First-principles data

splitting of adsorbed cyclo[CH(SiCl)CHCHCHCH] into surface-bound Cp and SiCl fragments on the PtSi(011) slab terminated by silicon (cell edges b < a < c) | r2SCAN+rVV10//rev-vdW-DF2 (remark: not checked against measurements) | reaction energy (each species adsorbed separately) 0.42 eV